| Compound | Space group | System | Method | Remark | Result |
|---|---|---|---|---|---|
| bixbyite-type In$_2$O$_3$(111), hydroxylated, with a bridging OH density of 3.4 nm⁻² | - | reaction O-H* + SiH2Cl2 → O-SiH2Cl* + HCl (first ligand exchange), simulation box cross-sectional area: 1.78 nm2 | HSE06-D3(BJ)//r²SCAN+rVV10 | r2SCAN+rVV10 missed its lab check on barriers; a higher saddle may lie on the way; the saddle covers only part of the step | E$_{act}$ (adsorbed reactants → TS) 0.96 eV; transition-state energy relative to the separated reactants -0.88 eV |
| zinc-blende ZnS | F-43m | interstitial Ti | HSE | a lower state may be missing; less sure for a partly filled d or f shell; the host's gap may be too narrow; this method missed its lab check | (+3/+2) CTL above the VBM 0.49 eV; (+3/+2) CTL below the CBM 2.89 eV; (+2/+1) CTL above the VBM 1.96 eV; (+2/+1) CTL below the CBM 1.41 eV |
| nickel disilicide | Fm$\bar{3}$m | random distribution of Pt on the Ni sublattice, 2.9 defects per 100 lattice sites, i.e. 9% of the Ni sublattice | LDA on PBEsol geometries | - | g(E$_F$), electronic density of states per atom at the Fermi level 0.30 states/(eV atom) |
| aqueous cleavage of the Si-Si bond of SiH(OSiH3)(SiH3)-SiH3 (a cluster model of silicon's native oxide) by F⁻ with NH4⁺ | - | 3 additional explicit water molecules, 1 M preassociated etchant, direct pathway without an adduct, not the lowest pathway found | r²SCAN-D4/SMD//B3LYP-D4 | this method missed its lab check | overall free-energy barrier ΔG‡ (25 °C, largest climb from the reactants or any earlier minimum) 76.2 kJ/mol |
| m-zirconium(IV) oxide | - | (N$_{O}$–Sc$_{Zr}$) defect complex, charge -1, spin 1/2, on the O site with 4 Zr at a mean 2.21 Å, about C1 symmetry, nucleus: Zr with 6 O at 2.09 to 2.25 Å and 1 N at 2.21 Å, 2.21 Å from the atom with the most spin | r²SCAN on HSE06 geometries | this charge is never the stable one; the isotropic part lacks core polarization; in a test radical the isotropic part was over 25% off the all-electron value | ⁹¹Zr anisotropic hyperfine coupling constant b (A∥ = a + 2b) 0.76 MHz |
| Sn_Si defect 0.5 Å beneath the Si/Ti-terminated (131) surface of C54 TiSi$_2$ | - | cell edges a₀ < b₀ < c₀ | rev-vdW-DF2 | - | height of the tin atom over the uppermost atoms of the pristine surface -0.07 Å; Sn displacement from the ideal lattice site 0.48 Å; closest tin–silicon contact distance 2.64 Å; closest tin–titanium contact distance 2.72 Å; Bader net atomic charge Q(Sn) -0.17 e; maximum host-atom displacement 0.32 Å |
| wurtzite gallium mononitride | P6$_3$mc | (Mn$_{Ga}$–Va$_{N}$) defect complex, net magnetization 3 μB (q = +2), 4 μB (q = +1) | HISS | - | mass-weighted atomic displacement between the relaxed +2 and +1 charge states 1.89 amu^½ Å; largest shift in atomic position between the relaxed +2 and +1 charge states 0.16 Å |
| hydroxylated α-cristobalite SiO$_2$(101) (4.9 OH/nm², single silanols) | - | etch step (*O)3Si(NH2) + HF(g) + H2O(g) → (*O)2SiF(NH2) + *OH + H2O(g) (HF breaking the Si-O back bond, with H2O as the proton's relay), simulation box with 1.63 nm² in-plane area | HSE06-D3(BJ)//r²SCAN+rVV10 with a ωB97M-V cluster correction | r2SCAN+rVV10 missed its lab check on barriers; a proton is already shared or passed in the adsorbed state; other bonds change too | E$_{act}$ (adsorbed reactants → TS) 1.34 eV |
| 4H-SiC | P63mc | interstitial Fe, 4H polytype, charge +2, atom: Fe with 6 Si at 2.11 to 2.62 Å and 6 C at 2.13 to 2.18 Å, part of the defect | r²SCAN | - | ground-state Bader charge of Fe 0.39 e |
| hafnium(IV) oxide | Pca2$_1$ | (N$_{O}$–Sr$_{Hf}$) defect complex, charge 0, spin 1/2, on the O site with 3 Hf at a mean 2.10 Å, about C1 symmetry, nucleus: O with 1 N at 1.38 Å and 4 Hf at 2.25 to 2.66 Å, 1.38 Å from the atom with the most spin | HSE | the electron may be partly the host's own | a$_{iso}$(¹⁷O) -14.5 MHz; ¹⁷O anisotropic HFCC A$_{aniso}$ (A∥ = A$_{iso}$ + 2A_aniso) -26.6 MHz; oxygen-17 quadrupole coupling constant (QCC) -11.7 MHz; asymmetry parameter of the electric-field-gradient (EFG) tensor 0.49; atomic spin population (Voronoi partitioning) 0.144 electrons; l = 0 projected spin population in the atom's PAW sphere 0.002 electrons |
| the reactant complex of the gas-phase ligand exchange InH(CH3)2 + BH3 → InH2(CH3) + BH2CH3 | - | singlet | ωB97X-D3(BJ) | - | d(In–C) for the bond broken by the reaction 2.12 Å; Mayer bond index of the In-C bond that the reaction cleaves 1.10; d(B–H) for the bond broken by the reaction 1.28 Å; Mayer bond index of the B-H bond that the reaction cleaves 0.65; In–H separation for the bond created by the reaction 1.99 Å; indium-hydrogen bond order from Mayer analysis for the bond that the reaction forms 0.30 |
| Gd-substituted m-phase HfO$_2$ (P21/c) with a Gd cation fraction of 12.5% and a compensating O-vacancy fraction of 3.12% | - | +2% biaxial strain relative to the polar phase's (111) plane, lowest-energy orientation for this phase, one Hf$_{28}$Gd$_4$O$_{62}$ SQS cell | r²SCAN | not checked against measurements | relative energy (polar Pca2_1 film = 0) 7.5 meV per formula unit |
| the gas-phase dissociation Cr(CO)4(PF3)⁺ → Cr(CO)3(PF3) + CO⁺ | - | - | ωB97M-V//ωB97X-D3(BJ) | not checked against measurements; far from the other functionals; a ground state's spin is unsure | dissociation energy D_0 8.27 eV |
| CH$_3$OH adsorbed on the (211) face of iridium after preadsorption of 1.6 C5H4CH3 groups per nm² | - | slab area 1.82 × 10⁻¹⁴ cm² per cell | RPBE//rev-vdW-DF2 | the same calculation in rev-vdW-DF2 missed its lab check on clean surfaces | adsorption energy (negative values indicate binding) -0.07 eV |
| beta-Si3N4 | P63/m | Mg on Si's site next to interstitial H, net spin 1 μB at charge -2 and 0 μB at charge -3 | r²SCAN | one charge is never the lowest (negative U); it has rearranged away from the named sites; the pair isn't bound at some charges; this method missed its lab check | (-2/-3) CTL above the VBM 3.03 eV; (-2/-3) CTL below the CBM 1.96 eV |
| magnesium monoxide | Fm$\bar{3}$m | (B$_{Mg}$–B$_{Mg}$) defect complex, defect with inversion symmetry only, q = +2 | r²SCAN | - | ⟨d(B–O)⟩ over 3 neighbours of the defect's second B atom 1.404 Å; ⟨d(B–O)⟩ over 3 O neighbors of one of the defect's two B atoms 1.404 Å; net spin magnetic moment 0 μB |